Calculated properties

At the r²SCAN level, TiMoSi6C8 [R3m, No. 160] (under an applied pressure of 15 GPa) shows a ΔV/V_0 of -5.972 %. At the r²SCAN level, ordered Cd0.375Hg0.125Zn0.5Se [R3m, No. 160] (under an applied pressure of 6 GPa) shows a ΔV/V_0 of -8.363 %. At the r²SCAN level, Nb5CN4 [R-3m, No. 166] (under an applied pressure of 1.5 GPa) shows a ΔV/V_0 of -0.472 %. According to r²SCAN, Fe5GaIn2 [P4/mmm, No. 123] (under an applied pressure of 5 GPa) has a ΔV/V_0 of -3.927 %. At the r²SCAN level, Sc6WO12 [R-3, No. 148] (under an applied pressure of 4.5 GPa) shows a ΔV/V_0 of -2.348 %. At the r²SCAN level, Ga4NP3 [P3m1] (at 6 GPa) shows a ΔV/V_0 of -5.246 %. According to r²SCAN, V4Mo3Ru2 [P-3m1] (at 8 GPa) has a ΔV/V_0 of -2.873 %. According to GGA-PBEsol, Hf2Ti2Cr3N7 [R3m, No. 160] (under an applied pressure of 12 GPa) has a ΔV/V_0 of -3.863 %. At the r²SCAN level, BaMoSe3 [P63/mmc, No. 194] (under an applied pressure of 1 GPa) shows a ΔV/V_0 of -2.045 %. At the GGA-PBEsol level, Co5PdNi2 [R3m] (at 15 GPa) shows a ΔV/V_0 of -5.482 %. At the HSE level, Yb2O2S [P-3m1, No. 164] (under an applied pressure of 3 GPa) shows a ΔV/V_0 of -2.041 %. At the r²SCAN level, Ti4CoCu8Al3 [P4/mmm, No. 123] (under an applied pressure of 8 GPa) shows a ΔV/V_0 of -4.955 %. At the HSE level, Na3AlF6 [I4/mmm, No. 139] (under an applied pressure of 10 GPa) shows a ΔV/V_0 of -15.48 %. At the r²SCAN level, Pd4CuAgSn2 [P4/nmm, No. 129] (under an applied pressure of 16 GPa) shows a ΔV/V_0 of -8.116 %. At the HSE level, 2H-SrNiO3 (under an applied pressure of 6 GPa) shows a ΔV/V_0 of -5.062 %. At the r²SCAN level, Ge4SiC [P3m1] (at 10 GPa) shows a ΔV/V_0 of -9.019 %. According to HSE, LaInS2 [R-3m, No. 166] (under an applied pressure of 0.5 GPa) has a ΔV/V_0 of -1.177 %. According to GGA-PBEsol, Ni2AuZn [P4/mmm, No. 123] (under an applied pressure of 2.5 GPa) has a ΔV/V_0 of -1.296 %. At the r2SCAN+rVV10 level, Hf4ZrSe8Te2 [P3m1] (at 2 GPa) shows a ΔV/V_0 of -5.356 %. According to r²SCAN, In3BN2P2 [P3m1, No. 156] (under an applied pressure of 1.5 GPa) has a ΔV/V_0 of -1.404 %. According to HSE06+D3, CS14 [R-3m] (at 0.5 GPa) has a ΔV/V_0 of -6.799 %. According to r²SCAN, Si7Ge2Sn5 [R3m] (at 4 GPa) has a ΔV/V_0 of -5.130 %. According to r²SCAN, Sn3SeTe2 [I4/mmm, No. 139] (under an applied pressure of 2 GPa) has a ΔV/V_0 of -3.851 %. According to r²SCAN, RuMo4Ni [P3m1, No. 156] (under an applied pressure of 5 GPa) has a ΔV/V_0 of -1.846 %.